[r2SCAN-D4/SMD//B3LYP-D4] breaking of the Si-O bond in a cluster model of SiO2, SiF3-OSi(OSiH3)3, on reaction with F⁻ in the aqueous phase, 3 additional explicit water molecules, 1 M etchant, associative pathway, not the lowest path found (remark: this method missed its lab check; rough, as a constrained structure stands in for a saddle): effective activation Gibbs energy at 25 °C (maximum rise above the lowest preceding minimum, reactants included) = 34.3 kJ/mol
[RPBE//rev-vdW-DF2] reaction Rh(C2H4)2(Cp)* + O* → Rh(cyclo[CCHCHCHCH])(C2H4)2* + OH* on Rh(111) precovered with 5.1 O per nm², supercell area of 1.57 nm² (remark: the clean surface's cell may differ in width): transition-state energy relative to that on the clean surface, both referenced to the gas phase = 0.20 eV
[DFT (PBEsol)] wurtzite AlN (P63mc): smallest eigenvalue of the on-site force-constant matrix of N = 19.9 eV/Å², on-site force constant of N along the intermediate principal axis = 21.1 eV/Å², on-site spring constant k_max of nitrogen in the direction of greatest stiffness = 21.1 eV/Å²
[r2SCAN + T-matrix and Boltzmann transport] argutite (germanium dioxide), antimony dopant on a germanium site, charge state +1, free-carrier scattering neglected, defect concentration 1 × 10²⁰ cm⁻³, directionally averaged (remark: this method missed its lab check on dopants that give free carriers; the defect's scattering is probably a little low): lattice thermal conductivity at 300 K with defect scattering from force-constant changes only = 51.3 W/(m K)
[ωB97X-D3(BJ)] gas-phase reaction Si(CH3)3(NHSi(CH3)3) + HOSiH2OSiH2OH → Si(CH3)3(OSiH2OSiH2OH) + Si(CH3)3(NH2), second reactant: a molecular model of a pair of neighbouring silanols; surface modeled: silica: length of the newly formed Si–O bond in the first product = 1.66 angstrom, Mayer bond order of the new Si-O bond in the first product = 1.02, length of the newly formed H–O bond in the first product = 0.96 angstrom, Mayer bond order of the new H-O bond in the first product = 0.93, Hirshfeld (stockholder) charge on the silicon atom at the site of reaction in the first product = 0.45 e, H–N internuclear separation for the new bond in the second-listed product = 1.01 angstrom
[r2SCAN-D4//ωB97X-D3(BJ)] gaseous CF3SH, name: trifluoromethanethiol: adiabatic ionization energy = 10.42 eV
[CCSD(T)//ωB97X-D3(BJ)] bimolecular gas-phase abstraction step OH + Al(C2H5)3 → H2O + Al(CH3CH)(C2H5)2: ΔH_r(T = 298 K) = -108.6 kJ/mol
[DLPNO-CCSD(T)/CBS//B3LYP-D4 plus ωB97M-V/SMD solvation] acidic hydrolysis of SiH3-F with H3O⁺ in aqueous solution (Si–F bond scission), associative pathway, 3 additional explicit waters, etchant concentration 1 mol/L (remark: this method missed its lab check; probably too high, as the hydronium must stay beside the bond): effective activation Gibbs energy at 25 °C (maximum rise above the lowest preceding minimum, reactants included) = 79.7 kJ/mol, log10 of the Eyring rate constant per bond (s⁻¹) at 25 °C and 1 M etchant = -1.2
[RPBE + transition-state theory with r2SCAN vibrations] PdSi (Pnma), 0.2 at.% excess Pd (remark: the same calculation in r2SCAN missed its lab check on diffusion in compounds; a lower path may exist): E_a of the formula-unit net-transport diffusivity (not tracer) at 300 °C, ∥ a = 1.27 eV, log10 of the mass-transport (not tracer) diffusion coefficient of whole formula units in cm²/s at 100 °C along the a axis = -23.3, log10 of the mass-transport (not tracer) diffusion coefficient of whole formula units in cm²/s at 300 °C along the a axis = -17.2, log10 of the mass-transport (not tracer) diffusion coefficient of whole formula units in cm²/s at 400 °C along the a axis = -15.6
[transition-state theory on optB88-vdW//r2SCAN+rVV10] bare Mo(110), reaction [C5H4N]* + Mo(PhEt)2 → [C5H4N]Mo(PhEt)* + PhEt (Mo(PhEt)2 = bis(ethylbenzene)molybdenum) at a full inhibitor layer of pyridine (bound by pyridine → C5H4N* + ½ H2; 4.6 per nm²), 1.54 nm² cell, gas at 10 Pa (remark: not checked against measurements; a structure isn't fully relaxed; from a constrained structure, not a true saddle; with estimated vibrations): common logarithm of the net per-site reaction rate in s⁻¹ at 150 °C, competition from other reactions ignored = -28.3, common logarithm of the net per-site reaction rate in s⁻¹ at 250 °C, competition from other reactions ignored = -23.3, common logarithm of the net per-site reaction rate in s⁻¹ at 350 °C, competition from other reactions ignored = -19.9
[ωB97M-V without VV10//ωB97X-D3(BJ)] gaseous SnHMe, name: hydrido(methyl)tin: dipole moment = 0.56 D
[r2SCAN meta-GGA] SnO2:Cl (P42/mnm, 1.04% of O sites, [Cl] = 5.7×10²⁰ cm⁻³), periodic impurities in the neutral charge state, lattice vectors from r2SCAN before doping, defect point group C_2v, SOC off (remark: the same calculation in HSE06 missed its lab check; another form is close in energy, and other methods may prefer it): theoretical energy gap change due to doping, between the band edges of host character = -0.002 eV